compound; space group; system; method; remark; result
MoN; P3m1; neutral Mo vacancy, 36-atom cell; PBEsol; -; "mean outward NN displacement Δr around the defect 0.056 Å; maximum change in position of a host atom 0.108 Å"
ordered Ge0.5Si0.5O2; C222_1, no. 20; Bi_Ge, 1 out of 4; LDA; -; "computed largest energy gap near the Fermi level 3.155 eV; computed ε(lowest unoccupied) − ε(highest occupied) 0.284 eV"
ordered Cd0.5Hg0.5Te; P3m1, no. 156; (11-20) slab, film 4.5 angstroms in thickness; LDA; -; specific surface energy 0.3 J m⁻²
Cs4Ag3AuO4; Fmm2, no. 42; -; SevenNet-l3i5 (machine-learned potential); -; bulk modulus 23 GPa
WS2 (tungsten disulfide); P6_3/mmc, no. 194; freestanding sheet, number of layers: 3; SevenNet-0+D3(BJ) (machine-learned potential); -; energy of cleavage 0.5 J m⁻²
GaAlTeO6; P-42_1m, no. 113; (100) slab, film 9.1 angstroms in thickness; PBE; -; "average nearest-neighbour interatomic distance 1.898 Å; separation of the film's two opposite outermost atomic planes 8.928 Å; minimum interatomic distance 1.782 Å"
CdMnBr3Cl; -; freestanding sheet; PBEsol; -; ionisation energy 6.0 eV
Ge4TeS3Se4; -; freestanding sheet; PBE; -; "average nearest-neighbour interatomic distance 2.502 Å; height difference Δz between the highest and lowest atoms 3.373 Å; lattice parameter along the a axis 7.256 Å; unit cell dimension b 12.20 Å; average distance between S and its 3 nearest neighbours 2.454 Å; average distance between Te and its 3 nearest neighbours 2.828 Å"
Sb2Se2Te; R3m, no. 160; freestanding sheet, 1 monolayer; r2SCAN+D4; doubtful; ionisation energy 5.1 eV
InAl3N4; Pm; neutral N vacancy (site 3 of 4), 32-atom cell, from the pure elements; rSCAN; doubtful: it includes the strain energy of another functional's geometry; formation enthalpy 4.9 eV
Sc4MgZnO8; F-43m, no. 216; -; LDA; -; electron effective mass 0.60 m_e
Mo2S3Se; P21/m; sheet, 3 layers; LDA; doubtful; ionisation energy 5.2 eV
Nb2C; -; (100) film, about 11 Å thick, with W for the outermost Nb; r2SCAN; -; work function Φ 4.1 eV
PtCuAl4; I422; Fe substituting for Al, 1 in 16; PBE; -; substitutional energy 1.0 eV
MoAg; P2_1/m, no. 11; (010) slab, film 6.1 angstroms in thickness; MACE-MPA-0 (machine-learned potential); -; specific surface energy 1.6 J m⁻²
ordered Sn0.75Ge0.25O2; Immm, no. 71; N_O (site 3 of 3), 1 out of 16; r2SCAN+D3(BJ); doubtful: it includes the strain energy of another functional's geometry; substitutional energy 4.4 eV
Ge3SSeTe; Cm; (010) surface, 6.0 Å film; r2SCAN; -; ionisation energy 5.2 eV
Cs3CoF6; Fm-3m; (110) surface, 10.2 Å film; PBE; "not the ground state; doubtful: the run may have ended in a false, metastable or unconverged electronic or spin state"; magnetic moment 0.4 μ_B/atom
GePb2; I-4m2, no. 119; (100) slab, film 4.7 angstroms in thickness; PW91; -; density of electronic states g(E) within roughly 0.2 eV on either side of the Fermi level 0.667 states/eV per atom
HfZrSn2S4Se4; C2/m, no. 12; N_S (next to 2 Sn and 1 Zr), 8.33% N doping; r2SCAN+D3(BJ); -; computed ε(lowest unoccupied) − ε(highest occupied) 0.000 eV
BN (boron nitride); P-6m2, no. 187; freestanding sheet, number of layers: 3; PW91; -; ionisation energy 5.8 eV
CuSn4AuBi4; C2, no. 5; (100) slab, film 9.9 angstroms in thickness; r2SCAN; -; work function Φ 3.9 eV
Zr2TiPdSi4; Pm; -; r2SCAN; -; ΔH_f -0.6 eV/atom
ZrTe2 (zirconium ditelluride); P-3m1, no. 164; -; PBE+D3(BJ); -; volume 28 Å³/atom